DFT results

HSE06, on the structure from r2SCAN+U, of the electrons alone, at long wavelengths gives ordered Ba0.5Sr0.5Ni2V2O8 [I-4c2] a refractive index from the HSE06 hybrid functional of 2.054 and a HSE06 birefringence of 0.029.

HSE06, on the structure from r2SCAN+rVV10, of the electrons alone, at long wavelengths predicts that ReSb5O12(SO4)4 [P-1] has a refractive index from the HSE06 hybrid functional of 1.884 and a HSE06 birefringence of 0.048.